Calculated properties

crystal & case & functional & remark & shortest bond length Nb-Cl [Å] & longest bond length Nb-Cl [Å] & shortest bond length Nb-Si (to the surface) [Å] & longest bond length Nb-Si (to the surface) [Å] & shortest bond length Nb-Co (to the surface) [Å] & longest bond length Nb-Co (to the surface) [Å] \\
\hline
uncovered (111) face of CoSi$_2$ with a terminal silicon–cobalt–silicon trilayer & Nb atom (in Cl3Nb; bonded to 3 Cl, and to 4 Si and 3 Co of the surface) of reacted NbCl5 (split into Cl3Nb (on Co and Si) and 2 × Cl (on Si)), surface coverage 0.91 nm⁻² & r²SCAN+rVV10 & other products may be lower & 2.33 & 2.67 & 2.46 & 2.77 & 2.66 & 2.96 \\